CF<sub>2</sub>/Si(100)-(2×1)-Br (one Br bonded to each dimer atom), not dissociated, surface concentration 0.85E14 cm-2
functional: r²SCAN+rVV10
remark: at best metastable, as a reacted form is lower in r2SCAN+rVV10
nearest nonbonded approach of adsorbate C to surface Br: 3.22 angstrom
largest Δd(C-F) on adsorption: 0.001 angstrom